crystal	system	theory	remark	NQCC C_Q for Ga-71 [MHz]
amorphous multicomponent oxide with In, Ga and Zn cations in a mole ratio of 1:3:2	Ga atom (bonded to 4 O; 3.87 Å from the defect) at an O vacancy with one H 3.8 Å away (charge -1; as H on metal; the missing O was bonded to 3 Ga; the metals nearest to the vacant site are Ga at 1.4 Å, In at 2.1 Å, Zn at 2.4 Å, Ga at 3.3 Å and Ga at 3.4 Å)	LAK on r²SCAN geometries	such values missed their lab check; a learned potential made the glass; metals trap two of the electrons, and in HSE06 such forms are almost never as stable as charge +1	10.9
a-GaZnO (Ga:Zn = 1:1)	Ga atom (bonded to 4 O at 1.81 to 1.93 Å), defect-free quenched configuration #3	LAK on r²SCAN geometries	such values missed their lab check; a learned potential made the glass	-13.8